When rock-salt BaO (space group Fm-3m, #225) is calculated with vdW-DF-C09, the electron effective mass m* is 0.47 m₀. Experimentally, BaO (phase not stated) has an electron mass of 0.59 m_e (600 K, Hall mobility).
When RhAl8 (space group I4/mmm) is calculated with r2SCAN, the electronic DOS in a window of about ±0.2 eV centered on the Fermi energy is 0.452 states/eV per atom.
We ran PBEsol on a Fe dopant on a Co site in CaCoNiGe2 (space group I-4m2, #119) (1 in 5) and found that its electronic DOS in a window of about ±0.4 eV centered on the Fermi energy is 0.663 states/eV per atom, its electron spin polarization in an energy window around E_F is 3.28 %, its net spin magnetisation per cell is 2.941 Bohr magnetons and its max. atomic spin moment m_s is 0.754 Bohr magnetons.
When the (010) surface of Ti2Se3 (space group P21/m) (7.0 Å film) is calculated with PBEsol, the electronic DOS in a window of about ±0.2 eV centered on the Fermi energy is 0.588 states/eV per atom.